Calculated properties

Within r2SCAN, type-A CoSi$_{2}$ contact on Si(111), CoSi$_{2}$(111)∥Si(111), with C dopant atoms on interfacial Si sites (1.95×10¹⁴/cm²) (remark: another sort of site lies lower; the contact is strongly strained; a lone dopant may differ; an idealized interface; this method failed its lab check) is found to have a relative energy E$_{rel}$ on an interior Si lattice site (main interface site taken as zero) of 0.07 eV, an energy at the substitutional site in the sixth Si atomic layer relative to the main interface site of 0.05 eV, an energy change on moving the impurity from the main interface site to a substitutional site in the third atomic layer of Si of 0.00 eV, an E$_{rel}$ (substitutional, Si atomic layer 2, main interface site = 0) of 0.21 eV, an energy on the substitutional site in the first atomic layer of Si relative to the main interface site of 0.60 eV and an energy difference ΔE (Co site in the bulk-like region of CoSi$_{2}$ minus main interfacial site) of 0.60 eV.